Calculated properties

1. (111) face of bare rhodium, ordered monolayer of the amine C10H6F17N (R-NH2 → RNH2*, R = 1H,1H,2H,2H-perfluorodecyl), molecules packed at 3.22 per nm², 2 to a cell: rev-vdW-DF2 (remark: this kind of calculation missed its lab check; such changes were mostly too negative) ΔWF upon coating -1.07 eV
2. HfO₂ (space group Pca2₁, orthorhombic), C-Zr pair (C_O–Zr_Hf), charge -1, spin 1/2, on the O site with 4 Hf at a mean 2.18 Å, about C1 symmetry, nucleus: Zr with 6 O at 2.05 to 2.29 Å and 1 C at 2.19 Å, part of the defect, 2.19 Å from the atom with the most spin: DD-PBE0 on HSE06 geometries (remark: this charge is never the stable one; the electron may be partly the host's own; the isotropic part lacks core polarization) Zr-91 spin-dipolar hyperfine constant A_dip (A∥ = A_iso + 2A_dip) -8.72 MHz
3. acetylacetonate transfer from adsorbed Al(CH₃CH(CH₂)CH₃)(acac) to the Al/Ru-terminated RuAl(110) surface leaving adsorbed Al(CH₃CH(CH₂)CH₃), acac: acetylacetonate: r2SCAN+rVV10//rev-vdW-DF2 (remark: this method puts whole depositions too far uphill; the slab's lower magnetic state isn't used) reaction energy with each species adsorbed separately 0.68 eV
4. reaction Ru(chd)(CO)3* + O* → Ru(CO)3* + cyclo[CH(O)CH2CH2CHCHCH]* on Ru(10-11), chd: 1,3-cyclohexadiene: harmonic transition-state theory on r2SCAN+rVV10//rev-vdW-DF2 (remark: the same calculation in rev-vdW-DF2 missed its lab check on barriers; a ligand is bound by another atom than usual; only an estimate, as no saddle converged) base-10 logarithm of the per-site reverse rate constant in s⁻¹ at 300 °C and unit coverages -0.8
5. clean (110) surface of molybdenum, band of the O-C stretch of CH3 bonded to O (one mode per cell) at the reacting site before the step OMe* → H2C=O* + H* (earlier: OMe is adsorbed alone), cell area 1.1 nm²: PBEsol mean bond distance of the stretching bonds 1.436 angstrom
6. β-Si₃N₄(0001) surface with 6.0 NH₂ and 6.0 NH groups per nm², C atom (in C5H4F3O2, which has no bond to the surface; bonded to H and 2 C) of reacted trifluoroacetylacetone (enol) (split into C5H4F3O2 (with no bond to the surface) and H (on N)), areal coverage of 0.67 per square nanometer: r2SCAN ΔSCF on r2SCAN+rVV10 geometries (remark: not checked against measurements; other products may be lower) core-level C 1s binding-energy shift (relative to C bonded to H and 2 C in gaseous Htfac) -2.85 eV, initial-state part of the C 1s shift (relative to C bonded to H and 2 C in gaseous Htfac) -1.80 eV, final-state (screening) part of the C 1s shift (relative to C bonded to H and 2 C in gaseous Htfac) -1.05 eV
7. Si₀.₅Ge₀.₅(100)(2×1) with two H per dimer (one on each atom), etch step (*Ge)(*Si)(*SiH)GeH + H2O(g) → (*Si)(*SiH)GeH(OH) + *GeH (H2O breaking the Ge-Ge back bond), initial Ge coordination: H 1.54, Si 2.40, Si 2.46, Ge 2.44 Å, 2.44 Å bond broken, cell area 1.22 nm²: HSE06-D3(BJ)//r2SCAN+rVV10 with a ωB97M-V cluster correction (remark: r2SCAN+rVV10 missed its lab check on barriers; one random arrangement of the alloy) activation energy from the adsorbed state 1.97 eV, saddle-point energy relative to the separated-reactant asymptote 1.72 eV, activation energy of the reverse reaction 0.86 eV, overall energy barrier (largest rise from any state to a later one) 1.97 eV
8. CH3C(CH2)NH2 adsorbed on Pt(111): optB88-vdW//rev-vdW-DF2 (remark: the same calculation in rev-vdW-DF2 missed its lab check on binding energies) ΔG_ads (harmonic approximation, 200 °C, 10 Pa) -0.49 eV, ΔG_ads (harmonic approximation, 300 °C, 10 Pa) -0.19 eV, ΔG_ads (harmonic approximation, 400 °C, 10 Pa) 0.12 eV